H-terminated Si₀.₅Ge₀.₅(100)-(2×1) (one H per dimer atom), N atom (in C6H18N3Ti; bonded to 2 C and Ti; one of 3 alike) of the adsorbed product of the step Si-H* + Ti(NMe2)4 → Si-Ti(NMe2)3* + HNMe2, coverage 0.82 per nm² by r2SCAN+rVV10 (remark: one random arrangement of the alloy; the product may have lower forms) => minimum bond distance r_min(N–C) 1.44 Å, maximum bond distance r_max(N–C) 1.45 Å, d(N–Ti) 1.88 Å, height h above the top non-H atom of the adsorbate-free slab 3.7 Å